r2SCAN meta-GGA run on RhPd7 (Fm-3m), Cu substituting for Rh, 1 in 4 (remark: doubtful: a missing or small moment may come from starting with too little spin, or none) finished: total spin moment per cell = 0.050 μ_B, maximum local spin moment = 0.005 μ_B
mBJ run on scandium aluminate perovskite (No. 62), tantalum at the aluminum position, substituted fraction x = 1/8 finished: total spin moment per cell = 2 μ_B
r2SCAN meta-GGA run on rock salt tin selenide (No. 225), niobium at the tin position, x_Nb = 25% finished: total spin moment per cell = 2.969 μ_B, maximum local spin moment = 2.358 μ_B
r²SCAN+D4 run on Fr4ZnP2 (R-3m), Si substituting for P, 1 in 8 finished: total spin moment per cell = 1 μ_B, maximum local spin moment = 0.235 μ_B
vdW-DF2 run on LiH2SeI (No. 51), arsenic at the selenium position, substituted fraction x = 1/8 finished: total spin moment per cell = 0.999 μ_B, maximum local spin moment = 0.367 μ_B
r2SCAN meta-GGA run on Ag2In2S3Te (C2), As substituting for Te, 20% As finished: total spin moment per cell = 1 μ_B, maximum local spin moment = 0.314 μ_B
r2SCAN meta-GGA run on TiVO3 (No. 161), neutral oxygen vacancy, supercell size: 40 atoms finished: total spin moment per cell = 0.000 μ_B, maximum local spin moment = 2.278 μ_B
DFT (PBEsol) run on KUO3 (Pm-3m), Mo substituting for U, 1 in 7 finished: total spin moment per cell = 7 μ_B
HSE06 hybrid DFT run on UV2O6 (No. 162), neutral krypton in an interstitial position, supercell size: 27 atoms (remark: doubtful) finished: total spin moment per cell = 10 μ_B, maximum local spin moment = 1.754 μ_B
DFT (PBEsol) run on CrHg5O6 (C2/c), Ag substituting for Hg (site 1 of 3), 1 in 10 finished: total spin moment per cell = 0.999 μ_B, maximum local spin moment = 0.379 μ_B
DFT (PBEsol) run on Zn2In3AlO8 (No. 166), cadmium at the indium position, substituted fraction x = 1/6 finished: total spin moment per cell = 1 μ_B, maximum local spin moment = 0.141 μ_B
r2SCAN meta-GGA run on MnBi2S4 (C2/m), neutral S-on-Mn antisite (site 1 of 2), 28-atom cell (remark: not the ground state) finished: total spin moment per cell = 13 μ_B, maximum local spin moment = 4.389 μ_B
r2SCAN meta-GGA run on Sr2SnO4 (P42/ncm), Au substituting for Sn, 1 in 4 finished: total spin moment per cell = 1 μ_B, maximum local spin moment = 0.385 μ_B
rVV10 run on beta-indium monoselenide, cadmium at the indium position, substituted fraction x = 1/16 (remark: doubtful: the moment doesn't fit the electron count, so bands are partly filled on this k-mesh) finished: total spin moment per cell = 0.550 μ_B, maximum local spin moment = 0.037 μ_B
TASK run on AgAlGeO4 (I-4), Pb substituting for Al, 1 in 5 finished: total spin moment per cell = 0.989 μ_B, maximum local spin moment = 0.186 μ_B
DFT (PBEsol) run on Cs3ReO4 (No. 44), arsenic at the oxygen position (5-fold site), x_As = 25% finished: total spin moment per cell = 1 μ_B
DFT-LDA run on wolframite-type scandium niobate (No. 13), iridium at the niobium position, substituted fraction x = 1/4 finished: total spin moment per cell = 2 μ_B, maximum local spin moment = 1.035 μ_B
DFT (PBEsol) run on CaWO4 (C2/c), Nb substituting for W, 1 in 4 finished: total spin moment per cell = 1 μ_B, maximum local spin moment = 0.128 μ_B
PBEsol+SOC run on scheelite zirconium germanate, tungsten at the zirconium position, substituted fraction x = 1/4 (remark: doubtful: the moment doesn't fit the electron count, so bands are partly filled on this k-mesh) finished: total spin moment per cell = 1.884 μ_B, maximum local spin moment = 1.380 μ_B, largest orbital moment magnitude on any atom = 0.212 μ_B
r2SCAN meta-GGA run on CaPuO4 (No. 166), neutral oxygen vacancy (10-fold site), supercell size: 24 atoms finished: total spin moment per cell = 10 μ_B, maximum local spin moment = 3.292 μ_B
r2SCAN meta-GGA run on tausonite (strontium titanate), copper at the titanium position, substituted fraction x = 1/7 finished: total spin moment per cell = 2.997 μ_B, maximum local spin moment = 0.984 μ_B
r2SCAN meta-GGA run on CdInGaO4 (No. 8), silver at the cadmium position, substituted fraction x = 1/4 finished: total spin moment per cell = 1 μ_B, maximum local spin moment = 0.460 μ_B
r2SCAN meta-GGA run on La2ZrTiO7 (Imma), neutral La-on-Ti antisite, 44-atom cell finished: total spin moment per cell = 1 μ_B, maximum local spin moment = 0.305 μ_B
DFT-LDA run on RbNaO (No. 129), neutral rubidium vacancy, supercell size: 24 atoms finished: total spin moment per cell = 1 μ_B, maximum local spin moment = 0.151 μ_B
r²SCAN+rVV10 run on lacroixite (NaAlPO4F), neutral fluorine vacancy, supercell size: 48 atoms finished: total spin moment per cell = 1 μ_B, maximum local spin moment = 0.050 μ_B
r2SCAN meta-GGA run on orthorhombic lanthanum yttrium oxide, calcium at the yttrium position, substituted fraction x = 1/8 finished: total spin moment per cell = 1 μ_B, maximum local spin moment = 0.084 μ_B
r²SCAN+rVV10 run on Ti3Ni4Si4 (C2/m), Mn substituting for Ti (6-fold site), 1 in 9 (remark: doubtful: the moment doesn't fit the electron count, so bands are partly filled on this k-mesh) finished: total spin moment per cell = 3.344 μ_B, maximum local spin moment = 3.679 μ_B
DFT (PBEsol) run on soluble anhydrite (calcium sulfate) (No. 181), yttrium at the calcium position, substituted fraction x = 1/6 finished: total spin moment per cell = 0.938 μ_B, maximum local spin moment = 0.293 μ_B
r2SCAN meta-GGA run on Cu2HgSnTe4 (No. 121), vanadium at the tin position, substituted fraction x = 1/4 (remark: doubtful: the moment doesn't fit the electron count, so bands are partly filled on this k-mesh) finished: total spin moment per cell = 1.833 μ_B, maximum local spin moment = 2.101 μ_B
DFT-LDA run on beta-bismuth tantalate, palladium at the tantalum position (site 1 of 2), substituted fraction x = 1/4 (remark: doubtful: the moment doesn't fit the electron count, so bands are partly filled on this k-mesh) finished: total spin moment per cell = 0.589 μ_B, maximum local spin moment = 0.112 μ_B
r2SCAN meta-GGA run on CrVO4-type PVO4 (No. 63), silicon at the phosphorus position, substituted fraction x = 1/6 (remark: not the ground state) finished: total spin moment per cell = 11 μ_B, maximum local spin moment = 1.617 μ_B
HSEsol run on InGa3Se4 (P63mc), Cd substituting for Ga (site 3 of 3), 1 in 18 (remark: doubtful) finished: total spin moment per cell = 0.997 μ_B